Calculated properties

When the Σ = 5 (210) symmetric tilt boundary about [001] in fcc copper decorated with substitutional zinc (one Zn atom per 0.14 nm² of boundary, pulled along its normal at 0 K with the lateral lattice held, 30-site bicrystal 3.6 Å across at its narrowest with boundaries 12 Å apart, strain counted from the clean bicrystal's length, tension positive) is calculated with DFT-PBEsol (remark: not fully relaxed), the normal stress (at 21% strain) is 13.2 GPa.